Compound  Case  Functional  Remark  Ea (forward) [eV]  Reverse barrier [eV]
V_O near the interfaces of a HfO₂/SiO₂ bilayer on Si(110)  0.5 Å into the amorphous SiO2 from interface 1, the upper (110) face of Si against SiO2, total charge 0, reaction: Si-Si + H2O → Si-OH + H-Si  RPBE  one path at one site in one model; more than one step, with one saddle converged; not checked against measurements  2.91  3.33